Simulation summary

- Pr-Au-Al compound PrAuAl (Pnma): DFT (r2SCAN) (remark: metallic, and in good metals electrons carry most of the heat) electronic thermal conductivity κe at 300 K estimated using the Wiedemann-Franz law 8.5 W m⁻¹ K⁻¹, K/G 2.43, longitudinal elastic wave velocity (vl) 3.83 km s⁻¹, shear-wave speed cs 1.97 km s⁻¹, Debye sound velocity vD 2.21 km s⁻¹, Debye temperature θD 233 K, minimum phonon thermal conductivity 0.54 W m⁻¹ K⁻¹